We ran r2SCAN+rVV10 on the ligand transfer F* + BF2Cl → Cl* + BF3, which hands Cl to a top Li atom (originally bonded to 5 F) on LiF(100) surface (in-plane supercell area: 1.18 nm2) (remark: the product has a lower form) and found that its zero-point energy correction to the reaction energy, from separated reactants to separated products is 0.05 eV. When the etch step *Al + *NH + HF(g) + H2O(g) → *Al-F + *NH-H + H2O(g) (HF splitting its H-F bond over Al and NH, with H2O as the proton's relay) on (10-10)-oriented AlN with one Al–OH bond per surface Al and one N–H bond per surface N (lateral cell size: 0.93 nm²) is calculated with r2SCAN+rVV10 (remark: other bonds change too; the surface is metastable, as it has a lower form), the zero-point energy correction to the reaction energy from separated reactants to separated products is 0.11 eV. When the etch step (*O)2SiF2 + H(g) → (*O)SiF2• + *OH (H• breaking the Si-O back bond, from the O side) on a-SiO2 with 4.1 F atoms/nm² (before its 1.61 Å bond breaks, one Si at the site has bonded neighbors F at 1.56, 1.58 Å and O at 1.60, 1.61 Å, simulation cell area 1.45 nm²) is calculated with r2SCAN+rVV10 (remark: one patch of a glass that a learned potential made; one site of one small amorphous model; other bonds change too; the surface is metastable, as it has a lower form), the ZPE correction to ΔE_rxn (product relative to separated reactants) is 0.26 eV. When the reaction Cl(g) + H* → HCl(g) (abstraction by a radical) at a surface Si atom on H-covered 3C-SiC(001) 2×1 surface (1.52 nm² simulation cell) is calculated with r2SCAN+rVV10 (remark: the path is probably at a poor site), the zero-point energy correction to the reaction energy from the separated reactants to the separated products is -0.05 eV. When the etch step NF3(g) → 2 F (each on 1 W) + NF (on 1 W) (NF3 breaking its N-F bond) on bare tetragonal W2N(001), of the β-Mo2N type (in-plane supercell area: 1.46 nm2) is calculated with r2SCAN+rVV10 (remark: the surface is metastable, as it has a lower form), the ZPVE correction to ΔE_rxn (product relative to separated reactants) is 0.03 eV. When the etch step *InF4 + HCl(g) → *InF4-Cl + H (on 1 F) (HCl splitting its H-Cl bond) on fluorinated bixbyite In2O3(111), with 10.1 F per nm² (1.78 nm² cell) is calculated with r2SCAN+rVV10 (remark: other bonds change too; the product isn't quite the equation's; the surface has many forms, and lower ones may exist), the ZPE correction to ΔE_rxn (product relative to separated reactants) is 0.08 eV. We ran r2SCAN+rVV10 on the reaction Sn (adatom) + Si (top layer) → Sn (top layer) + Si (adatom) (an adatom's exchange into the top layer) on clean Si(001)-(2×1) under +1.5% biaxial strain (2.44 nm² simulation cell) and found that its ΔZPE of reaction is 0.00 eV. When the etch step (*C)3Si• + ClF3(g) → (*C)3SiF + ClF2(g) (the dangling bond taking F from ClF3) on 4H-SiC(0001), with one H on each top Si atom (0.98 nm² cell) is calculated with r2SCAN+rVV10 (remark: a structure isn't fully relaxed; on the hexagonally stacked one of this polytype's two terraces), the zero-point energy correction to the reaction energy from separated reactants to separated products is -0.01 eV. We ran r2SCAN+rVV10 on the etch step F2(g) → F (on 1 Hf) + F (on 2 Hf), with the surface's O-Hf and O-O formed, and Hf-O parted (F2 breaking its F-F bond) on bare monoclinic HfO2(-111) (1.31 nm² cell) (remark: other bonds change too) and found that its ZPVE correction to ΔE_rxn (product relative to separated reactants) is 0.04 eV. We ran r2SCAN+rVV10 on the etch step *GaCl2 + Cl2(g) → *GaCl2-Cl + Cl (on 1 P), where Cl is shared with Ga (Cl2 splitting its Cl-Cl bond; once the site has reacted with 2 Cl2) on pristine GaP(110) (lateral cell size: 1.25 nm²) and found that its ZPE correction to ΔE_rxn (product relative to separated reactants) is 0.02 eV. When the etch step *RuF2 + *F → RuF3(g) (the Ru is an adatom, and takes F from the terrace) on Ru(10-10) + 4.4 F nm⁻² (terrace) (in-plane supercell area: 0.92 nm2) is calculated with r2SCAN+rVV10 (remark: r2SCAN+rVV10's magnetism here may be an artefact; the open-shell product is less sure), the ZPE(separated products) − ZPE(reactants) is -0.03 eV. When the reaction Ga-O + H2O → Ga-OH + H-O of one molecule with one Ga-O bond in non-crystalline InGaZnO4 (at one 1.84 Å bond picked for a low transition state and for a low product, with the attacked Ga bonded to 4 O, and the leaving O to 2 Ga and 1 Zn at angles of 111° and 123° to the bond) is calculated with r2SCAN+rVV10 (remark: a learned potential made the glass; other bonds change too; the molecule splits at another bond first; the attacked bond doesn't fully break), the ZPE correction to the reaction energy (from the gas-phase molecule and pristine glass) is 0.11 eV. We ran r2SCAN+rVV10 on the etch step (*Si)(*SiH)2SiBr + Br2(g) → (*Si)(*SiH)SiBr2 + *SiHBr (Br2 breaking the Si-Si chain bond) on Si(110), with one H on each top Si atom (1.25 nm² cell) (remark: a ligand bridges two atoms, which the equation doesn't show; other bonds change too) and found that its ZPE correction to ΔE_rxn (product relative to separated reactants) is 0.02 eV. When the reaction Si-H + H2 → Si-H + H2 of one molecule with one Si-H bond in amorphous Si52N56H16 (a model of Si-rich SiN:H at 13 at.% H concentration) (attack at Si bearing 2 H and 2 N, leaving H attached to 1 Si, at one 1.48 Å bond selected for a low-energy product) is calculated with r2SCAN+rVV10 (remark: the glass is a bond-switching model; an exchange, so it measures only a rearrangement of the glass), the ΔZPE of reaction (free gas + empty glass → reacted glass + gas-phase by-product) is 0.00 eV. When the reaction 2 N (adatoms) → N2(g) (desorption of a group V dimer) at two adatoms in neighbouring hollows (bare N and bare N) on clean GaN(0001) with N adatoms, strained by −3.0% in its plane (not counting the cost of moving one adatom there from the 2×2 pattern, 0.99 nm² cell) is calculated with r2SCAN+rVV10, the ΔE_ZPE of the reaction, with the products at infinite separation is -0.06 eV. When the etch step *Ni + *I → NiI(g) (the Ni is an adatom, and takes I from the terrace) on Ni(111) + 1.2 I nm⁻² (terrace) (in-plane supercell area: 0.83 nm2) is calculated with r2SCAN+rVV10 (remark: the open-shell product is less sure), the ZPE(separated products) − ZPE(reactants) is -0.03 eV.